Simulation summary

| compound | symmetry | method | theoretical lowest direct bandgap [eV] | theoretical fundamental gap including spin–orbit effects [eV] |
|---|---|---|---|---|
| lithium hafnium sulfide Li₄HfS₄ | Pnma | hybrid DFT (HSE06) | 4.62 | 4.56 |